DFT results

formula  symmetry  case  functional  remark  binding energy (positive if they attract) [eV]
cubic Mo  Im-3m  Ni_Mo + O_i defect complex, 108-site supercell, 1.95 Å apart, sharing no host neighbours, O beside 5 Mo  RPBE on rescaled r2SCAN geometries  not checked against measurements; the interaction reaches far, so further shells and periodic images may matter  1.009